Within RPBE on rescaled rev-vdW-DF2 geometries, I in place of one Si atom in the top plane of the Si/Ti-terminated Ti5Si3(0001) surface (I relaxes off the site) (remark: the same calculation in rev-vdW-DF2 missed its lab check on pure metals) is found to have a substitution energy of I for Si (I referenced to gas-phase HI minus ½ H2, Si to solid Si) of -0.53 eV.
Within PBEsol on HSE06 geometries, a substitutional Te dopant adjacent to a substitutional B dopant in Si (charge 0, spin 1/2, about Cs symmetry, nucleus: Si with 4 Si at 2.36 Å, 8.13 Å from the atom with the most spin) (remark: the cell is far too small for this state; sensitive to the k-mesh; the isotropic part lacks core polarization) is found to have a ²⁹Si isotropic hf coupling (Axx + Ayy + Azz)/3 of -19.1 MHz and a b(²⁹Si) (A∥ = a + 2b) of -0.19 MHz.
Within harmonic transition-state theory on r2SCAN+rVV10//rev-vdW-DF2, the reaction CH3CH2I* → CH2CH2I* + H* on Ir(111) precovered with 1.9 (EtCp) per nm² (1.61 nm² cell) (remark: the same calculation in rev-vdW-DF2 missed its lab check on clean surfaces' barriers; further bonds break past the saddle) is found to have a log10 of the forward rate constant in s⁻¹ at 200 °C of 10.8, a log10 of the forward rate constant in s⁻¹ at 300 °C of 11.2, a log10 of the forward rate constant in s⁻¹ at 400 °C of 11.5 and a log10 of the reverse reaction rate per site in s⁻¹ at unit coverages and 300 °C of 10.6.
Ga-on-As antisite at the Ga core of a Lomer dislocation in GaAs (F-43m, cubic) (Burgers vector 1/2⟨110⟩, line along ⟨110⟩, glide plane (001), core structure: 5/7 ring, one defect per 16.0 Å of line) was studied in HSE06 on r2SCAN geometries (remark: the same calculation in r2SCAN missed its lab check in Si; may be much too strong, as the cell's other dislocations add to the shear; the crystal between the cell's cores is strongly sheared), where its binding energy to the dislocation, positive if they attract, Fermi level 47% of the way up the gap, charge 0 at the core and -1 in the bulk equals 0.86 eV, its binding energy to the dislocation in charge state +1 (positive = attractive) equals 1.37 eV, its binding energy to the dislocation in charge state 0 (positive = attractive) equals 1.17 eV and its binding energy to the dislocation in charge state -1 (positive = attractive) equals 0.86 eV.
Within DD-PBE0 on HSE06 geometries, C on O's site next to interstitial Cu in α-Al2O3 (R-3c) (charge 0, spin 1/2, about C1 symmetry) is found to have a spin population summed over all Al atoms of 0.05 electrons, a spin population summed over all C atoms of 0.32 electrons, a spin population summed over all Cu atoms of 0.43 electrons and a spin population summed over all O atoms of 0.20 electrons.
Within r2SCAN+rVV10, the reaction Se-Se + CH3OH → Se-OCH3 + H-Se of one molecule with one Se-Se bond in vitreous GeSe2 (at one 2.36 Å bond picked for a low transition state, with the attacked Se bonded to 1 Ge and 1 Se, and the leaving Se to 1 Se and 1 Ge at an angle of 101° to the bond, in the product) (remark: a learned potential made the glass) is found to have a Bader effective charge of the Se being attacked of 0.18 e, a QTAIM charge of the leaving Se atom of -0.14 e, an AIM charge on the oxygen atom from the reactant molecule of -1.04 e and a partial charge (Bader) on the transferred H of -0.03 e.
Within r2SCAN+rVV10, initially bare Pd(111), after adsorbing 22.9 O per nm² (0.79 nm² cell) (remark: a rebuilt layer, which a real surface needn't reach; from a provisional projection; its electronic state is in doubt; r2SCAN+rVV10's magnetism here may be an artefact) is found to have an average O–Pd ICOHP of added O bonded to 3 Pd of -3.27 eV and an average O–Pd ICOBI of added O atoms coordinated to 3 Pd of 0.46.
A C atom (bonded to 3 H and C) of gaseous butanal (isolated molecule) was studied in CCSD(T) with a fixed core hole on r2SCAN+rVV10 geometries, where its XPS chemical shift of C 1s vs. C bonded to 4 H in CH4(g) equals -0.07 eV.